Crystal; Space group; Case; Method; Remark; Result
tetragonal SnSi₇; No. 121; -; rev-vdW-DF2; -; volume per atom 21.9 Å^3/atom
Sr2Ir; Fm-3m; -; DFT-r2SCAN; -; bulk modulus B0 42 GPa
orthorhombic TaW₂Mo; No. 71; -; TM; -; volume per atom 16.2 Å^3/atom
monoclinic RbHI₂; No. 15; -; rVV10; -; me* 0.33 m₀
theta-aluminium oxide; -; under uniaxial strain of +0.8% in the [100] direction; DFT-r2SCAN; -; "maximum first-shell Al–neighbour separation r_max 1.996 Å; ⟨ε⊥⟩ -0.221 %"
rhombohedral V₂CGa; No. 166; -; DFT (LDA); -; E_f -0.53 eV per atom
Mg2Sc2Au3Zn; P-4m2; -; DFT (LDA); -; volume per atom 16.9 Å^3/atom
tetragonal Fe₂IrZn; No. 123; -; RPA@PBEsol; doubtful: it includes the strain energy of another functional's geometry; E_f -0.13 eV per atom
tetragonal CuGaAl; No. 129; -; mBEEF; -; E_f -0.19 eV per atom
orthorhombic LuAuOSe; No. 67; -; rMS-RPBEl; doubtful: it includes the strain energy of another functional's geometry; E_f -1.73 eV per atom
rhombohedral BiAlO₃; -; -; DFT-r2SCAN; -; volume per atom 11.1 Å^3/atom
cubic MgAuSb; No. 216; same cell size and shape as MgPtSb; DFT-PBEsol; -; room-temperature resistivity 20.2 uOhm cm
orthorhombic ScIrGa₂; No. 63; under 6 GPa pressure; PET-OMat-S (machine-learned potential); -; wavenumber of the lowest-lying optical phonon at the Brillouin zone centre (negative if imaginary) 70.51 cm^-1
orthorhombic NbRuIrCo; No. 47; biaxially strained by -0.8% in the (001) plane; r2SCAN+rVV10; -; volume per atom 13.5 Å^3/atom
cubic zinc dioxide; No. 205; biaxially strained by -0.5% in the (110) plane; G0W0+BSE; doubtful: the k-points may have missed a band edge, or a crossing of bands; excitation energy of the lowest-lying bright excitonic state 4.552 eV
monoclinic Sb₄S₅; No. 4; -; rVV10; -; wavenumber of the lowest-lying optical phonon at the Brillouin zone centre (negative if imaginary) 25.31 cm^-1